Simulation summary

polar o-ZrO2 co-doped on the cation sublattice with La (6.25%) and Ta (6.25%), epitaxially strained to the (001) plane of the polar phase at +2% biaxial strain, in its own lowest-energy orientation, single Zr28La2Ta2O64 SQS by r2SCAN+rVV10 -> CN_eff(La) 6.8, mean interatomic distance from La to its bonded neighbors 2.392 Å, CN_eff(Zr) 6.5, mean interatomic distance from Zr to its bonded neighbors 2.152 Å, CN_eff(Ta) 5.9, mean interatomic distance from Ta to its bonded neighbors 2.030 Å
(La, Na) co-doped SrZrO3 perovskite (1 La and 1 Na on Sr sites per 8 f.u.), most stable configuration found, stress-free, Pm symmetry by r2SCAN+rVV10 (remark: not checked against measurements) -> CN_eff(La) 7.4, maximum displacement of lanthanum atoms from their ideal sites 0.24 Å, ⟨Na–X⟩ bond length 2.589 Å, shortest Na bond length 2.436 Å, CN_eff(Na) 5.2, maximum displacement of sodium atoms from their ideal sites 0.05 Å